First-principles data

* CoPt2Ge4 (space group C2/m): MACE-MPA-0 (machine-learned potential) B_0 125 GPa
* VCrRh10 (space group Imm2): SevenNet-0 (machine-learned potential) B_0 243 GPa
* FePd8Cu2 (space group C2/m): EAM (force field) B_0 184 GPa
* AgZn2AlTe4 (space group I-42m): DFT (PBEsol) B_0 50 GPa
* MnCo2In (space group Fm-3m): HSE12 (remark: doubtful) B_0 89 GPa
* Tl2Se (dithallium selenide) (space group P-3m1): DFT (r2SCAN) B_0 17 GPa
* TaCoNi2 (space group Pmmn): EAM (force field) B_0 209 GPa
* CsScMnCl6 (space group P312): PET-OMat-S (machine-learned potential) B_0 15 GPa
* Nb6GaBi (space group Pm-3): N12 (remark: doubtful: the cell is unstable against strain in DFT) B_0 170 GPa
* CaLa2O4 (space group Fd-3m): hybrid DFT (HSE06) B_0 97 GPa
* Mg5Co6Al (space group Immm): MACE-MPA-0 (machine-learned potential) B_0 87 GPa
* LaAg5 (space group F-43m): PET-OMAD-S (machine-learned potential) B_0 86 GPa
* V2MoSi2 (space group P4/mbm), on the lattice of Ta2MoSi2: hybrid DFT (HSE06) B_0 123 GPa
* U2Ru2Ga (space group P4/mbm): PET-OMat-S (machine-learned potential) B_0 150 GPa
* Sr2Rh4NiSb3 (space group P-4m2): MACE-MPA-0 (machine-learned potential) B_0 88 GPa
* MoO2 (molybdenum(IV) oxide) (space group Pa-3), on the lattice of RuO2: MACE-MPA-0 (machine-learned potential) B_0 387 GPa